First-principles data

gas-phase dissociative electron attachment e⁻ + TaO(OMe)3 → TaO(OMe)2 + OCH3⁻; r²SCAN-D4//ωB97X-D3(BJ) (remark: not checked against measurements); 0 K thermochemical threshold energy 3.42 eV
methylated a-SiO2 (SiOCH model) with 2.8 Si-CH3 and 1.4 OH per nm², reaction Ru(tmm)(CO)3 → Ru(tmm)(CO)2* + CO (Ru(tmm)(CO)3 = tricarbonyl(trimethylenemethane)ruthenium) at a full inhibitor layer of 1,3-dimethylimidazol-2-ylidene (bound by IMe + H* → C5H9N2*; 0.7 per nm²), supercell area 1.45 nm², p_gas = 10 Pa; transition-state theory on ωB97M-V//r²SCAN+rVV10 (remark: not checked against measurements; one patch of a glass that a learned potential made; the slab may have a lower form; with estimated vibrations); Ea for desorption of the gaseous product (Arrhenius, 250 °C) 0.18 eV; base-10 logarithm of the product desorption rate constant in s⁻¹ at 250 °C 12.3
a 4-atom Ag cluster on monolayer 1T-HfS2, lowest form found, unreacted with the surface; rev-vdW-DF2 (remark: the same calculation in r2SCAN+rVV10 missed its lab check); energy released per atom when isolated adatoms aggregate into the cluster (positive if exothermic) 0.39 eV; E_detach (one atom to an isolated adatom) 0.41 eV; formation energy per metal atom (reference: bulk metal) 1.06 eV; Eb = (E_slab + n E_atom − E_cluster/slab)/n 1.70 eV; E_2 + E_2 − EN (adsorbed clusters, N the total number of atoms) 1.58 eV
unsupported ultrathin film of rutile-phase TiO2 (P42/mnm) consisting of 6 cation planes parallel to (100), clean film held at +2% biaxial lattice strain; HSE06 on r²SCAN+rVV10 geometries (remark: not checked against measurements; these methods wrongly put other TiO2 phases below rutile); energy relative to the bulk rutile (P42/mnm) phase without strain 239.6 meV per cation; energy of the equally strained crystal that it was cut from relative to the bulk rutile (P42/mnm) phase without strain 34.4 meV per cation
F_Si in the topmost plane of tetragonal MoSi2(112) (Si termination), F displaced from the lattice site after relaxation; r²SCAN+rVV10 on rescaled rev-vdW-DF2 geometries (remark: the same calculation in rev-vdW-DF2 missed its lab check on pure metals); ΔE for host + HF(g) → host with F replacing one Si + ½ H2(g) + Si(s) -0.22 eV; impurity segregation energy, E(this site) − E(same site type 4.4 Å deep) -3.69 eV
the gas-phase dissociative ionization e⁻ + RuO2(OH)2 → RuO2(OH) + OH⁺ + 2 e⁻; CCSD(T)//ωB97X-D3(BJ) (remark: not checked against measurements; some of this molecule's thresholds have a large triples correction); 0 K thermochemical threshold energy 15.76 eV
extra Ca atom in organosilicate glass (SiCOH) with CH2 as a quarter of its bridges, total charge +2, sample mean over the set of cells; r²SCAN (remark: the glass is a bond-switching model); Bader atomic charge of Ca at the TS of the hop 1.71 e; saddle-point net spin moment for migration 0 μB; shortest interatomic distance to Ca at the migration transition state 2.27 Å; elastic strain energy of the glass network at the migration transition state 1.70 eV
HZO (P-1, #2), interstitial Zn atom, chemically ordered alloy; r²SCAN; d_min(Zn–O), q = 0 1.92 Å
amorphous Si3N4 surface with 4.3 F/nm² and 4.3 NH/nm², etch step (*N)3SiF + CHF3(g) → (*N)2SiF2 + *N(CHF2) (CHF3 breaking the Si-N back bond), Si site with initial bond lengths Si-F 1.58 Å and Si-N 1.73, 1.77, 1.80 Å, breaking the 1.73 Å bond, 1.16 nm² cell; rev-vdW-DF2//r²SCAN+rVV10 (remark: not checked against measurements; one patch of a glass that a learned potential made; one site of one small amorphous model; the surface is metastable, as it has a lower form); E_ads = E(surface + reactant) − E(surface) − E(reactant) -0.28 eV; reaction energy at the most favourable site found (product relative to separated reactants) -0.79 eV
wurtzite gallium nitride (P63mc, #186), interstitial Ti atom, charge +2, spin 1, about C3v symmetry, nucleus: Ti with 6 N at 2.12 to 2.34 Å and 6 Ga at 2.34 to 2.65 Å, part of the defect and with the most spin; DD-PBE0 on HSE06 geometries (remark: not checked against measurements); nuclear quadrupole coupling constant CQ of ⁴⁷Ti 36.7 MHz
OH-terminated a-MoO3 (4.1 OH/nm²) as a model for molybdenum native oxide, reaction O-H* + Ru(EtCp)2 → O-Ru(EtCp)* + EtCpH (Ru(EtCp)2 = bis(ethylcyclopentadienyl)ruthenium), supercell area 1.46 nm², p_gas = 10 Pa; transition-state theory on r²SCAN+rVV10 (remark: this method missed its lab check on sticking probabilities; one patch of a glass that a learned potential made); base-10 logarithm of the reverse rate coefficient in s⁻¹ at 250 °C 7.9; log10 γ (γ = reaction probability per collision) at 250 °C -5.0
gas-phase reaction AlH(CH3)Cl → AlCl + CH4; transition-state theory on PBE0-D3(BJ) with Lindemann falloff (remark: the same calculation in ωB97M-V missed its lab check on main-group rates); log10 of the pressure-dependent rate constant in s⁻¹ at 300 °C and 100 Pa of N2 -16.1
vacuum-separated ZrO2 (111) slab containing 5 cation layers and constructed from the monoclinic structure (space group P21/c), after adsorption of 1 HF per 49 Å² on each of the two surfaces; one-shot HSE06 on r²SCAN+rVV10 orbitals and geometries (remark: this method missed its lab check; sensitive to the arrangement of H; the k-mesh can miss a band edge); IE from the bulk valence band edge (two-face mean) 8.38 eV
gaseous CoEt(CO)3, name: tricarbonyl(ethyl)cobalt; ωB97M-V//ωB97X-D3(BJ) (remark: not checked against measurements; the double hybrid and the other functionals disagree); vertical ionization potential 7.57 eV; IP_ad 6.80 eV; adiabatic electron affinity (rearranged anion) 1.22 eV
the gas-phase dissociative ionization e⁻ + ZnCl2(NMe3) → ZnCl(NMe3)⁺ + Cl + 2 e⁻; r²SCAN-D4//ωB97X-D3(BJ) (remark: not checked against measurements); 0 K thermochemical threshold energy 10.47 eV
platinum ad-atom on a free-standing single sheet of hexagonal BN; HSE (remark: such values missed their lab check); (0/+) level relative to the valence band maximum -0.02 eV; vacuum-referenced (+1/0) charge transition level -6.59 eV; acceptor ionization energy (-/0) 4.26 eV; vacuum-referenced (0/-1) charge transition level -2.31 eV
an isolated pair of neutral Mg and Tc atoms, lowest electronic state found, head-on collision, by centre-of-mass energy; scalar-relativistic r²SCAN (remark: not checked against measurements; r2SCAN's free Tc atom has a configuration that isn't the lowest in CCSD(T)); minimum internuclear distance at a collision energy of 1 eV 1.983 Å; minimum internuclear distance at a collision energy of 3 eV 1.796 Å; minimum internuclear distance at a collision energy of 10 eV 1.533 Å; minimum internuclear distance at a collision energy of 30 eV 1.269 Å; minimum internuclear distance at a collision energy of 100 eV 0.987 Å
TaAs (I41md), free-standing 0.69 nm thick (100) film, 4 atomic layers, 300 K, current along [001]; r²SCAN (remark: not checked against measurements; very sensitive to the Fermi level); Sharvin conductance per width GSh/W at a Fermi-level offset of -0.2 eV 2.40 G₀/nm; Sharvin conductance per width GSh/W at a Fermi-level offset of -0.1 eV 1.36 G₀/nm; Sharvin conductance per width GSh/W at a Fermi-level offset of +0.1 eV 1.50 G₀/nm; Sharvin conductance per width GSh/W at a Fermi-level offset of +0.2 eV 2.45 G₀/nm
the transition state in the aqueous oxidation of the Ge-H bond of GeH(GeH3)2-H (a cluster model of germanium) by H2O2, 1 further explicit water, etchant at 1 mol/L, one-step oxidation; at this point: Ge-O forms, H-O forms, Ge-H breaks and O-O breaks; ωB97M-V/SMD//B3LYP-D4 (remark: probably too high, as this functional overestimates saddles with a long O-O bond); Wiberg index of the scissile Ge–H bond to the leaving group 0.58; partial charge on the central Ge from IAO population analysis 0.19 e; IAO charge q(H) of the leaving atom 0.06 e; Ge-O WBO (bond being formed) 0.13
*SiF3I → *SiF2I + *F on TaSi2(10-12) (Si-terminated); RPBE//rev-vdW-DF2 (remark: a lower path, on which other bonds change too, may exist; the reactant is unbound in this method, so this means little); ETS − EIS, with the adsorbed reactant as initial state 1.09 eV
intermetallic ScNi (Pm-3m, #221); LAK (remark: not checked against measurements); Fermi surface area (both spin channels included) 42.8 Å⁻²; average Fermi velocity 6.38 ×10⁵ m/s; density of states at the Fermi level 0.655 states/(eV atom)
SiF3-SiH3 + HO2⁻ reaction in water (Si–Si bond oxidation, silicon cluster model), 3 additional explicit water molecules, 1 M etchant, stepwise oxidation; ωB97M-V/SMD//B3LYP-D4 (remark: this method missed its lab check); Gibbs energy change ΔG for forming the prereaction complex from the separated reactants at 25 °C 14.8 kJ/mol; ΔG of the first intermediate (adduct) vs. separated reactants at 25 °C 13.8 kJ/mol; Gibbs free energy change from the separated reactants to the second intermediate, an adduct, at 25 °C -65.2 kJ/mol; Gibbs free energy at 25 °C of the 3rd activated complex (Si-O bond making plus 3 hydrogen transfers) minus that of the isolated reactants 1.0 kJ/mol; G(INT3, adduct) − G(separated reactants) at 25 °C -36.7 kJ/mol; free energy of the adduct INT4 relative to the isolated reactants at 25 °C -57.1 kJ/mol
free-standing (01-11) film of 6 cation layers cut from hexagonal (P-3m1) La2O3, orientation referred to a 3.9 Å × 3.9 Å × 6.1 Å cell, 2×1 periodic cell, after adsorption of 5 H2O per 55 Å² on each face; r²SCAN on r²SCAN+rVV10 geometries (remark: not checked against measurements; sensitive to the arrangement of H); unsigned vacuum potential jump ΔV_vac between opposite faces 0.00 eV
clean m-HfO2(-111), Ru atom (bonded to 10 C) of intact adsorbed Ru(EtCp)2, areal coverage of 0.76 per square nanometer; HSE06 ΔSCF on r²SCAN+rVV10 geometries (remark: its lab check passed, but had no case like this; its calibration, in a metal, may not carry over; less sure for a transition metal in a compound); Ru 3d5/2 XPS peak position on a binding-energy scale zeroed at the adsorbate-free surface's vacuum level and calibrated with one measured line 285.62 eV